DFT results

* F-decorated V_O near the interface between HfO2 and GaN(0001), 0.8 Å into the amorphous HfO2 from interface 1, the Ga face, (0001), of GaN against HfO2: HISS (remark: one site in one model; includes a wider rearrangement of the stack; a lower structure may be missing; not checked against measurements) F binding energy Eb (free-atom reference, EF at the GaN VBM, positive = bound) 4.26 eV, E_bind(F) (isolated-atom reference, exothermic positive, EF at midgap of GaN) 6.29 eV
* metal-ferroelectric-metal stack of (111)-oriented Pca2_1 Hf0.5Zr0.5O2 and Ir(111) electrodes at zero bias, 6 cation planes thick, ordered alloy, fcc Ir strained to fit the film, abrupt single-domain model, polarization counted from cubic fluorite, with 1 O added for each outermost cation at its top interface, polarized away from the top interface: RPBE on r2SCAN+rVV10 geometries (remark: not checked against measurements; includes any change in the interface's reconstruction) oxidation energy of the stoichiometric interface (relative to O2 at 0 K, uncorrected) -0.64 eV per O added
* Ni(iPr-dad)2 adsorbed on Ni/Si-terminated NiSi(010) (axes b < a < c), iPr-dad: 1,4-diisopropyl-1,4-diazabutadiene: detailed balance with unit sticking on rev-vdW-DF2 (remark: this method missed its lab check on binding energies) common logarithm of the desorption rate coefficient k_des in s⁻¹ at 200 °C -14.0, common logarithm of the desorption rate coefficient k_des in s⁻¹ at 300 °C -7.9, common logarithm of the desorption rate coefficient k_des in s⁻¹ at 400 °C -3.7
* rhombohedral YOF, silver-on-yttrium substitution (Ag_Y): r2SCAN with HSE06 band edges (remark: such peaks were too low in GaN) peak photon energy emitted if electron capture by the -1 charge state is radiative 2.73 eV
* oxygen vacancy with 2 adjacent Hf replaced by 2 Al near the interface between amorphous HfO2 and amorphous InGaZnO4, 0.0 Å into the amorphous HfO2 from interface 1: r2SCAN meta-GGA (remark: one site in one model; includes a wider rearrangement of the stack; a lower structure may be missing; not checked against measurements) passivation reaction energy (negative if exothermic) exchanging atoms with fcc Al and hcp Hf (Fermi level at mid-gap of amorphous InGaZnO4) 6.49 eV
* Σ9(221)[1-10] STGB in CsCl-type NiAl with Ti substituted for Al, 1.35 solute atoms per nm²: r2SCAN + Landauer transport (remark: this method missed its lab check on pure metals' clean boundaries; a lower structure may exist; may not be converged) ΔRA relative to the clean boundary 0.030 fΩ m², area-specific resistance 1.15 fΩ m², mean reflection coefficient for electrons 54.8 %, G/A (Landauer) 0.4788 ×10¹⁵ S/m²
* amorphous TiSi2O6 network, one NO molecule: r2SCAN on r2SCAN+rVV10 geometries (remark: not checked against measurements; a learned potential made the glass; the search can miss sites where the gas takes an electron or reacts; in some cells counted from a lower form of the glass) dissolution energy at the most favourable site (referenced to the free gas, negative for binding, 5-cell median) -0.22 eV
* the Σ59 (7-13)[11-2] symmetric tilt grain boundary in fcc Au: LAK + Landauer transport (remark: the same calculation in r2SCAN missed its lab check; a lower structure may exist) area-specific resistance 0.220 fΩ m², mean reflection coefficient for electrons 16.4 %, G/A (Landauer) 0.7433 ×10¹⁵ S/m²